Simulation summary

| formula | space group | system | method | remark | result |
|---|---|---|---|---|---|
| rutile TiO2 with 1 B for Ti and 1 Ta for Ti in 16 formula units | - | lowest arrangement found, stress-free, space group P1, the ideal rutile cell's axes a ≤ b | r2SCAN+rVV10 | not checked against measurements; the rutile cell can't hold a distortion that may lower it | lattice constant a 4.589 Å; lattice constant b 4.627 Å; lattice constant c 2.944 Å; volume per formula unit 31.25 Å³; largest deviation of a cell angle from 90° 0.2 degrees |
| GaAs | - | pair made of C substituting for As and a missing Ga atom, net spin 2 μB at charge -2 and 1 μB at charge -3 | DFT (r2SCAN) | the pair isn't bound at some charges; this method missed its lab check | transition level above valence band (-2/-3) 0.52 eV; transition level below conduction band (-2/-3) 0.43 eV |
| AlInP2 | P-4m2, tetragonal | Sc substituting for Al | hybrid DFT (HSE06) | - | only stable charge 0.00 e |
| a-Ga-Zn-O (cation ratio Ga:Zn = 1:2) | - | Ga atom (bonded to 4 O; 3.49 Å from the defect) at interstitial H (charge +1; as a hydroxyl; nearest metals Ga at 2.4 Å, Zn at 2.4 Å, Zn at 2.5 Å, Zn at 2.9 Å and Zn at 3.0 Å) | DFT (r2SCAN) | such values missed their lab check; a learned potential made the glass; includes a lasting rearrangement of the glass | quadrupole coupling C_Q of ⁷¹Ga -22.5 MHz; field-gradient asymmetry η 0.60 |
| shorted MIM capacitor with a wurtzite Al0.67Sc0.33N(0001) dielectric and Pt(111) electrodes | - | 8 cation planes thick, ordered alloy with zigzag chains of the rarer cation, fcc Pt strained to fit the film, abrupt single-domain model, with W in place of the metal of the electrode's first plane at its top interface | TASK on r2SCAN+rVV10 geometries | not checked against measurements; an electrode reconstructed; such voltages were far off in lab checks, mostly with the wrong sign | built-in voltage (top electron barrier minus bottom, at zero displacement field) -1.03 V |
| alpha-Al2O3 | R-3c, rhombohedral | pair made of Y substituting for Al and Zn substituting for Al, charge 0, spin 1/2, about C1 symmetry, nucleus: Al with 6 O at 1.85 to 1.96 Å, 1.92 Å from the atom with the most spin | hybrid DFT (HSE06) | the isotropic part lacks core polarization | principal ²⁷Al hyperfine value (smallest in size) -13.9 MHz; principal ²⁷Al hyperfine value (middle in size) -17.9 MHz; principal ²⁷Al hyperfine value (largest in size) -18.0 MHz |
| the reaction Al(CH3)2Cl* → Al(CH3)2* + Cl* on Al-terminated θ-CuAl2(001) precovered with 1.1 iPr-amd per nm² | - | 1.83 nm² cell, iPr-amd: N,N'-diisopropylacetamidinate | harmonic transition-state theory on optB88-vdW//rev-vdW-DF2 | the same calculation in rev-vdW-DF2 missed its lab check on clean surfaces' barriers; may be too fast, as any rise to the separated fragments isn't counted | log10 of the forward rate constant in s⁻¹ (200 °C) 10.6; log10 of the forward rate constant in s⁻¹ (300 °C) 11.0; log10 of the forward rate constant in s⁻¹ (400 °C) 11.3; log10 of the reaction probability per collision from the gas (300 °C, if the layer doesn't block it) 0.0 |
| C replacing Si at the coincidence interface between tetragonal MoSi2 (110) and body-centred cubic Ta (110) | - | one solute atom per 1.06 nm², matched at 3:7 surface cells, rotated by 24.7°, Ta strained by 1.4% and -3.1% | DFT (r2SCAN) | not checked against measurements; an idealized interface, with no sites tried inside the Ta; the conductor would break within itself first | free-surface segregation energy from a substitutional site in bulk MoSi2 (negative if bound) (solute on the MoSi2 fracture surface) -1.61 eV |
| amorphous phase of In-Ga-Zn-O with 1:1:4 cation stoichiometry | - | Zn atom (bonded to 4 O; 3.32 Å from the defect) at an O vacancy holding one H (charge -1; as H on metal; the missing O was bonded to 1 Ga and 2 Zn; nearest metals Ga at 1.6 Å, Zn at 1.7 Å, Zn at 2.3 Å, Zn at 3.1 Å and Zn at 3.2 Å) | LAK on r2SCAN geometries | such values missed their lab check; a learned potential made the glass; metals trap two of the electrons, and in HSE06 such forms are almost never as stable as charge +1; the sign means little, as η is near 1 | quadrupole coupling C_Q of ⁶⁷Zn 11.7 MHz |
| wurtzite AlN | P63mc | Ge on Al's site next to Mg on Al's site, charge -1, spin 1/2, about C1 symmetry, nucleus: N with 3 Al at 1.87 to 1.89 Å and 1 Ge at 1.99 Å, 1.99 Å from the atom with the most spin | hybrid DFT (HSE06) | this charge is never the stable one | principal ¹⁴N hyperfine value (smallest in size) 71.0 MHz; principal ¹⁴N hyperfine value (middle in size) 71.2 MHz; principal ¹⁴N hyperfine value (largest in size) 90.1 MHz; core-polarization part of the isotropic ¹⁴N hyperfine coupling -5.12 MHz |
| wet-etch step in which H3PO4 in water breaks the Sn-O bond of the SnO cluster model Sn(OH)-OSnOH | - | 3 further explicit waters, etchant at 1 mol/L, a path on which the metal first binds the new group | ωB97M-V/C-PCM//B3LYP-D4 | this method missed its lab check; rough, as its top isn't a saddle; the metal has fewer neighbors than in many solids, so may react far more easily than its film; the metal may hold too few waters; ωB97M-V's barriers on metals are below measured ones; forms with a further bridge, which can be much lower, were left out | Gibbs energy barrier at 25 °C (largest rise from the reactants or any minimum reached first) 29.6 kJ/mol; log10 of the Eyring rate per bond in s⁻¹ (25 °C, 1 mol/L of etchant) 7.6 |
| gaseous AlCl2Br | - | name: bromodichloroaluminium | G0W0@ωB97X-D3(BJ)//ωB97X-D3(BJ) | not checked against measurements | binding energy of occupied level 8 (counted from the highest, with levels of like energy grouped) 24.5 eV; binding energy of occupied level 9 (counted from the highest, with levels of like energy grouped) 25.5 eV |